Calculated properties

Task: estimate the r2SCAN result for a dilute Ir solute in beta1-Cu3Al (Fm-3m) (remark: it replaces Cu; with a chemical potential of -0.06 eV for the replaced atom).
Answer: dissolution energy from the elemental solute -0.76 eV

Task: estimate the r2SCAN result for a dilute Sn impurity in L12 GaFe<sub>3</sub> (remark: it replaces Ga; with a chemical potential of -0.46 eV for the replaced atom).
Answer: dissolution energy from the elemental solute 0.63 eV

Q: What does r2SCAN give for a dilute Si solute in NiCu3 (Pm-3m) (remark: it replaces Cu; with a chemical potential of 0.0 eV for the replaced atom)?
A: The dissolution energy from the elemental solute is -1.52 eV.

Task: estimate the r2SCAN result for a dilute Mn impurity in tetragonal Ni<sub>4</sub>HfP<sub>2</sub> (P4<sub>2</sub>/mnm) (remark: it replaces Hf; with a chemical potential of -2.46 eV for the replaced atom).
Answer: dissolution energy from the elemental solute -0.31 eV

Q: What does r2SCAN give for a dilute V impurity in orthorhombic CoMnP (Pnma) (remark: it replaces Mn; with a chemical potential of -0.91 eV for the replaced atom)?
A: The dissolution energy from the elemental solute is -1.28 eV.

Q: What does r2SCAN give for a dilute Mn impurity in hexagonal SnRhZr (P-62c) (remark: it replaces Sn; with a chemical potential of -0.77 eV for the replaced atom)?
A: The dissolution energy from the elemental solute is 0.26 eV.

Task: estimate the r2SCAN result for a dilute Si impurity in tetragonal Ga<sub>4</sub>Co<sub>2</sub>Mn (P4/mmm) (remark: it replaces Ga; with a chemical potential of -0.15 eV for the replaced atom).
Answer: dissolution energy from the elemental solute -0.27 eV

Task: estimate the r2SCAN+rVV10 result for a dilute Mn impurity in Bi-I (remark: it replaces Bi).
Answer: dissolution energy from the elemental solute 1.10 eV, enthalpy of solution at saturation 1.20 eV, ΔV -20.8 Å³ per solute atom and impurity moment μ<sub>imp</sub> 4.4 μB

Task: estimate the r2SCAN result for a dilute Te impurity in fluorite-type Sn<sub>2</sub>Pt (remark: it replaces Sn; with a chemical potential of -0.07 eV for the replaced atom).
Answer: dissolution energy from the elemental solute 0.93 eV

Q: What does r2SCAN give for a dilute Al impurity in rhombohedral Ir<sub>3</sub>Se<sub>8</sub> (R-3) (remark: it replaces Ir; with a chemical potential of -1.3 eV for the replaced atom)?
A: The dissolution energy from the elemental solute is -1.93 eV.

Q: What does r2SCAN give for a dilute Ti impurity in inverse Heusler CoFe<sub>2</sub>Ge (remark: it replaces Fe; with a chemical potential of -0.1 eV for the replaced atom)?
A: The dissolution energy from the elemental solute is -0.81 eV.

Task: estimate the r2SCAN result for a dilute Mn impurity in hexagonal Co<sub>7</sub>W (P-6m2) (remark: it replaces W; with a chemical potential of 0.0 eV for the replaced atom).
Answer: dissolution energy from the elemental solute -0.67 eV

Task: estimate the r2SCAN result for a dilute Ta solute in Ti2Ge3Si (Pmma) (remark: it replaces Ti; with a chemical potential of -1.33 eV for the replaced atom).
Answer: dissolution energy from the elemental solute -0.32 eV

Task: estimate the r2SCAN result for a dilute As impurity in epsilon-SnAg<sub>3</sub> (Pmmn) (remark: it replaces Sn; with a chemical potential of 0.0 eV for the replaced atom).
Answer: dissolution energy from the elemental solute 0.31 eV

Q: What does r2SCAN give for a dilute Al impurity in NiAs-type RhTe (remark: it replaces Te; with a chemical potential of -0.73 eV for the replaced atom)?
A: The dissolution energy from the elemental solute is -1.48 eV.

Q: What does r2SCAN give for a dilute Mg impurity in tetragonal Ru<sub>2</sub>SrP<sub>2</sub> (I4/mmm) (remark: it replaces Sr; with a chemical potential of -2.7 eV for the replaced atom)?
A: The dissolution energy from the elemental solute is -0.04 eV.